Computed values

[r²SCAN+rVV10] SnSSe (space group P3m1, #156), Al_Sn (next to 6 S), x_Al = 12.5%: lattice parameter a = 3.737 angstrom, unit cell dimension c = 11.73 angstrom, mean distance between the dopant and its 6 nearest neighbours = 2.486 angstrom, relative change in volume per atom = -4.412 %